DFT results

| Formula | System | Theory | Remark | Result |
|---|---|---|---|---|
| amorphous InGaZnO_x (In/Ga/Zn molar ratio 2/2/1) | O atom (bonded to 2 In, 1 Ga and 1 Zn; to 1 In, 1 Ga and 1 Zn without the defect; 2.41 Å from the defect) at interstitial H (charge -1; as a hydroxyl; nearest metals Zn at 2.2 Å, In at 2.5 Å, In at 2.6 Å, Ga at 2.7 Å and Zn at 2.7 Å) | r2SCAN | such values missed their lab check; a learned potential made the glass; metals trap two of the electrons, and in HSE06 such forms are almost never as stable as charge +1; includes a lasting rearrangement of the glass | quadrupole coupling C_Q of ¹⁷O 2.86 MHz; field-gradient asymmetry η 0.23 |
| amorphous InGaZnO_x (In/Ga/Zn molar ratio 2/1/1) | In atom (neighbours O at 2.10, 2.13, 2.15, 2.22 and 2.23 Å; nearest metal Ga at 2.99 Å; 4.42 Å from the defect) at an O vacancy (charge +1; the missing O was bonded to 3 In; nearest metals In at 1.8 Å, In at 2.1 Å, In at 2.3 Å, In at 3.1 Å and Ga at 3.3 Å) | HSE06 on r²SCAN geometries | a learned potential made the glass; it may ionize in a larger cell; this form is never the stable one in HSE06 | net s spin on the atom (in its PAW sphere) 0.012 electrons; net p spin on the atom (in its PAW sphere) 0.007 electrons; net d spin on the atom (in its PAW sphere) 0.001 electrons |